bcc-Mo(110)/hcp-Ru(0001)/bcc-Mo(110) trilayer with 2 atomic layers of Ru, films in order from the bottom, supercell of 14/15/14 surface cells, strained ≤ 1.8% to match, close-packed rows of each film at 11° then 11° to those of the film below | r2SCAN (remark: an idealized interface; a layer is distorted or partly rebuilt) | interlayer spacing (between the Ru and the upper Mo) 2.23 Å | shortest Ru-Mo distance (between the Ru and the upper Mo) 2.41 Å
hydrogen interstitial (H_i) in amorphous In-Ga oxide with In:Ga = 1:1, 180-atom supercell, sample 5, E_F at the CBM, referenced to ½H2 | HISS (remark: a learned potential made the glass; not checked against measurements) | formation energy at the most stable site (charge +1) -0.80 eV | formation energy at the most stable site (charge -1, counting only the hydride at -1) 0.35 eV
N on O's site with added F near the interface of amorphous Al2O3 on amorphous InGaZnO4, 2.5 Å into the amorphous InGaZnO4 from interface 1 | HSE06 (remark: one site in one model; includes a wider rearrangement of the stack; not checked against measurements) | binding energy (positive if bound) relative to a free F atom (charge +1 before and after) 3.69 eV
glassy InGaZnO4, 24 Ga atoms, pristine, quenched model 1 | HSE06 on r2SCAN geometries (remark: such values missed their lab check; a learned potential made the glass) | mean size of the quadrupole coupling C_Q of ⁷¹Ga (over all) 16.3 MHz | mean size of the quadrupole coupling C_Q of ⁷¹Ga (over the 19 bonded to 4 O) 15.5 MHz | mean size of the quadrupole coupling C_Q of ⁷¹Ga (over the 5 bonded to 5 O) 19.3 MHz
gas-phase dissociative ionization e⁻ + C3H6 → allyl + H⁺ + 2 e⁻, parent molecule: propene, allyl: allyl radical | r2SCAN-D4//ωB97X-D3(BJ) | thermochemical threshold energy at 0 K 17.03 eV
glassy In2O3, O atom (bonded to 3 In; 3.95 Å from the defect) (the lower in coupling of 2 such) at interstitial H (charge +1; as a hydroxyl; nearest metals In at 2.6 Å, In at 2.6 Å, In at 2.7 Å, In at 3.1 Å and In at 3.3 Å) | r2SCAN (remark: such values missed their lab check; a learned potential made the glass; the sign means little, as η is near 1) | quadrupole coupling C_Q of ¹⁷O -2.91 MHz | field-gradient asymmetry η 0.97
TiN(111) with a complete O monolayer at the would-be N positions and 1/3 ML of H bound to O, Br atom (no bond to the surface; accepting 2 H bonds from O) of reacted HBr (split into Br (with no bond to the surface) and H (on O)), at a coverage of 1.08/nm² | r2SCAN+rVV10 (remark: an idealized termination; other products may be lower) | shortest hydrogen-bond length from H to its acceptor (accepted from O) 1.89 Å | height above the adsorbate-free surface's top heavy atom 2.6 Å
wurtzite Al0.67Sc0.33N with Zn on 2.08% of the cation sites and O on 2.08% of the anion sites, no applied stress, one SQS realization with cell contents Al31Sc16ZnN47O | LDA (remark: the same calculation in HSE06 missed its lab check) | calculated band gap (counting any defect levels) 3.0 eV